At the r²SCAN level, C on the Si site next to F on the O site (CSi–FO) in low quartz (SiO2) (remark: the host may rearrange around F_O(0)) shows a binding energy (positive if they attract) (C_Si(0) + F_O(0) → C_Si–F_O(0)) of 2.55 eV.
At the r²SCAN level, the (110) surface of HfW2O8 (P213) (ending in O (out of Hf2W2O5) over O, W, O, O, 2 O, O, Hf2W2O4 (out of Hf2W2O5) and O) shows a calculated gap at face of 3.87 eV.
According to r2SCAN+U, the (100) surface of cubic RbNiF3 (Pm-3m) (ending in RbF over NiF2, from the bulk band edges) has an electron affinity of 0.65 eV.
According to r2SCAN+U, the (110) face of Ni3Mo2O8(TeO3) (C2/m) (outermost layer O, subsurface Ni, O (out of MoO2), MoO (out of MoO2), O and O) has a surface energy of 0.72 J/m2.
At the HSE06 level, substitutional Bi next to interstitial N (Bi_Si–N_i) in diamond cubic Si shows a transition level above valence band (+2/+1) of 0.16 eV, a transition level below conduction band (+2/+1) of 0.98 eV, a transition level above valence band (+1/0) of 0.35 eV and a transition level below conduction band (+1/0) of 0.80 eV.
At the r2SCAN+rVV10 level, the neutral Sb vacancy (VSb) in ScSb3S6 (P2_1/m) (Wyckoff position 2e at (0.57, 0.25, 0.16), Sb-rich limit) shows a formation energy of 1.79 eV.
According to r2SCAN+rVV10 with HSE06 band edges, Cr on Sn's site in Ag2BeSnSe4 (I-4) has an emission width at 300 K (hole capture at charge -1) of 0.26 eV.
At the r²SCAN level, the random-alloy phase of CuAl0.25Fe0.75S2 (I-42d) shows a mean nearest neighbour distances (Al–S) of 2.26 Å and a mean nearest neighbour distances (Fe–S) of 2.26 Å.